With PET-MAD-S 1.6 (machine-learned potential), we obtain for RuAgZn2 in Fm-3m a Hill shear modulus of 52.25 GPa, a VRH-averaged elastic modulus E of 139.8 GPa, an elastic modulus C11 of 177.7 GPa, an elastic modulus C12 of 126.6 GPa, an elastic modulus C44 of 84.05 GPa and an isotropic Poisson ratio (VRH) of 0.338.
With PET-OMat-S+D3(BJ) (machine-learned potential), we obtain for Hg₂SSe in Pmc2₁ a Hill shear modulus of 13.50 GPa, a VRH-averaged elastic modulus E of 37.19 GPa, an isotropic Poisson ratio (VRH) of 0.377, a longitudinal wave velocity of the polycrystalline aggregate of 2.990 km/s, a shear sound speed (polycrystalline) of 1.327 km/s and an elastic Debye temperature θD of 147.3 K.
With MACE-MPA-0 (machine-learned potential), we obtain for trirutile ZnTa₂O₆ a Hill shear modulus of 83.46 GPa, a VRH-averaged elastic modulus E of 217.1 GPa, an elastic modulus C11 of 234.6 GPa, an elastic modulus C12 of 142.1 GPa, an elastic modulus C13 of 133.9 GPa and an elastic modulus C33 of 375.1 GPa.
With PET-OMat-S (machine-learned potential), we obtain for In2AlPTe3 in Cm a Hill shear modulus of 16.78 GPa, a VRH-averaged elastic modulus E of 42.46 GPa, a highest Γ-point phonon frequency of the simulation cell of 350.3 cm-1, an isotropic Poisson ratio (VRH) of 0.266, a longitudinal wave velocity of the polycrystalline aggregate of 3.249 km/s and a shear sound speed (polycrystalline) of 1.835 km/s.
Calculations on Au₂AgZn in P4/mmm with MACE-MPA-0 (machine-learned potential) yield a Hill shear modulus of 19.57 GPa, a VRH-averaged elastic modulus E of 55.25 GPa, an elastic modulus C11 of 113.7 GPa, an elastic modulus C12 of 95.80 GPa, an elastic modulus C13 of 101.9 GPa and an elastic modulus C33 of 114.0 GPa.
With EAM (force field), we obtain for Au₂Ag₃ in C2/m a Hill shear modulus of 34.19 GPa, a VRH-averaged elastic modulus E of 94.23 GPa, an isotropic Poisson ratio (VRH) of 0.378, a longitudinal wave velocity of the polycrystalline aggregate of 3.503 km/s, a shear sound speed (polycrystalline) of 1.551 km/s and an elastic Debye temperature θD of 203.6 K.
Calculations on WTi₂TaC₄ in R3m with MACE-MPA-0 (machine-learned potential) yield a Hill shear modulus of 191.3 GPa, a VRH-averaged elastic modulus E of 478.6 GPa, an elastic modulus C11 of 560.5 GPa, an elastic modulus C12 of 177.4 GPa, an elastic modulus C13 of 218.3 GPa and an elastic modulus C33 of 531.1 GPa.
Calculations on Ba3MoO6 in C2/m with SevenNet-l3i5 (machine-learned potential) yield a Hill shear modulus of 22.91 GPa, a VRH-averaged elastic modulus E of 63.15 GPa, an isotropic Poisson ratio (VRH) of 0.379, a longitudinal wave velocity of the polycrystalline aggregate of 4.546 km/s, a shear sound speed (polycrystalline) of 2.010 km/s and an elastic Debye temperature θD of 259.2 K.
Calculations on Mg₄CoPt₃Sb₄ in P4̄3m with PET-OMat-S (machine-learned potential) yield a Hill shear modulus of 31.18 GPa, a VRH-averaged elastic modulus E of 83.62 GPa, a highest Γ-point phonon frequency of the simulation cell of 266.9 cm-1, a ΔH_mix relative to MgCoSb (F4̄3m) and MgPtSb (F4̄3m) of -6.920 meV atom⁻¹, an isotropic Poisson ratio (VRH) of 0.341 and a longitudinal wave velocity of the polycrystalline aggregate of 3.966 km/s.
Calculations on MgCu₂Se₂ in R3̄m with GGA-PBEsol yield a Hill shear modulus of 30.92 GPa, a VRH-averaged elastic modulus E of 81.84 GPa, an elastic modulus C11 of 115.7 GPa, an elastic modulus C12 of 56.72 GPa and an elastic modulus C13 of 45.05 GPa.
Calculations on Zr₃Au₂Ga in P4/mmm with PET-OMat-S (machine-learned potential) yield a Hill shear modulus of 30.73 GPa, a VRH-averaged elastic modulus E of 84.80 GPa, an elastic modulus C11 of 122.9 GPa, an elastic modulus C12 of 107.1 GPa, an elastic modulus C13 of 111.6 GPa and an elastic modulus C33 of 173.4 GPa.
Calculations on K₂PtF₆ in Fm3̄m with PET-MAD-S 1.6 (machine-learned potential) yield a Hill shear modulus of 13.11 GPa, a VRH-averaged elastic modulus E of 32.99 GPa, an elastic modulus C11 of 39.85 GPa, an elastic modulus C12 of 14.16 GPa, an elastic modulus C44 of 13.29 GPa and an isotropic Poisson ratio (VRH) of 0.258.
With SevenNet-l3i5+D3(BJ) (machine-learned potential), we obtain for HgGaAlTe2SSe in P1 a Hill shear modulus of 15.36 GPa, a VRH-averaged elastic modulus E of 40.16 GPa, a highest Γ-point phonon frequency of the simulation cell of 409.2 cm-1, a ΔH_mix relative to HgGaAlS₃Se (P1) and HgGaAlTe₃Se (P1) of 11.48 meV atom⁻¹, an isotropic Poisson ratio (VRH) of 0.307 and a longitudinal wave velocity of the polycrystalline aggregate of 3.131 km/s.
Calculations on KTlSi in P6̄m2 with PET-MAD-S 1.6 (machine-learned potential) yield a Hill shear modulus of 17.71 GPa, a VRH-averaged elastic modulus E of 42.96 GPa, an elastic modulus C11 of 72.61 GPa, an elastic modulus C12 of 21.78 GPa, an elastic modulus C13 of 4.67 GPa and an elastic modulus C33 of 36.33 GPa.
Calculations on CaZn₅O₆ in C222 with PET-OMAD-S (machine-learned potential) yield a Hill shear modulus of 31.51 GPa, a VRH-averaged elastic modulus E of 87.41 GPa, an isotropic Poisson ratio (VRH) of 0.387, a longitudinal wave velocity of the polycrystalline aggregate of 5.778 km/s, a shear sound speed (polycrystalline) of 2.482 km/s and an elastic Debye temperature θD of 359.5 K.
Calculations on V10CoNi in C2/m with MACE-MPA-0 (machine-learned potential) yield a Hill shear modulus of 57.99 GPa, a VRH-averaged elastic modulus E of 158.2 GPa, a highest Γ-point phonon frequency of the simulation cell of 240.3 cm-1, an isotropic Poisson ratio (VRH) of 0.364, a longitudinal wave velocity of the polycrystalline aggregate of 6.351 km/s and a shear sound speed (polycrystalline) of 2.937 km/s.